Calculated properties

monoclinic As2I2F11 (#5)
functional: vdW-DF2
formation enthalpy: -1.7 eV per atom